Computed values

[PBEsol ΔSCF on r²SCAN+rVV10 geometries] α-cristobalite SiO2(101) slab with single (Q3) silanols at a coverage of 4.9 nm⁻², Sn atom (in C6H20HfN3O3Sn; bonded to O and 3 N) of the adsorbed product of the step Hf-O-H* + Sn(NMe2)4 → Hf-O-Sn(NMe2)3* + HNMe2 (earlier: HfCl4 binds at O-H and loses Cl as HCl, then H2O replaces the grafted group's Cl with OH, releasing HCl (three times)), at a coverage of 0.61/nm² (remark: not checked against measurements; the product may have lower forms): core-level Sn 3d5/2 binding-energy shift (relative to Sn bonded to 4 N in gaseous Sn(NMe2)4) = 0.85 eV